CsLuMo2O8 in P-3m1; r2SCAN shifted to the HSE06 gap; E$_{onset}$ (direct absorption, α = 1/μm): 5.64 eV; theoretical energy difference ΔE (absorption onset minus band gap): 0.06 eV; E$_{onset}$ (direct absorption, α = 10/μm): 5.71 eV; 589 nm absorption coefficient due to k-conserving transitions: 0.00 per μm; ideal solar conversion efficiency of a 0.5 micron thick PV cell without phonon-assisted absorption: 0.0 %
KH$_{4}$C$_{2}$PO$_{6}$ in P2$_{1}$, No. 4; r2SCAN shifted to the HSE06 gap; E$_{onset}$ (direct absorption, α = 1/μm): 7.16 eV; theoretical energy difference ΔE (absorption onset minus band gap): 0.08 eV; E$_{onset}$ (direct absorption, α = 10/μm): 7.60 eV; 589 nm absorption coefficient due to k-conserving transitions: 0.00 per μm; ideal solar conversion efficiency of a 0.5 micron thick PV cell without phonon-assisted absorption: 0.0 %